crystal  space group  system  method  remark  result
Mn5Pt  Cmmm  [001]–[100] shear strain: +2.25%  HSE  -  net moment 0.0 μB/atom
BGaNSb  P3m1  under 3 GPa pressure  r2SCAN+rVV10  -  lattice constant a 3.226 Å; lattice constant c 19.76 Å; density 6.052 g/cm³; mean distance to the nearest neighbour 1.982 Å; shortest distance from Ga to its first shell of neighbours 1.899 Å; longest distance from Ga to its first shell of neighbours 3.483 Å
CoIrMo4Si2  P-4m2  -  HSE  -  net moment 0.2 μB/atom
Pt4Se7Te  P3m1  -  r2SCAN+SOC  doubtful: it includes the strain energy of another functional's geometry  energy of formation -0.4 eV/atom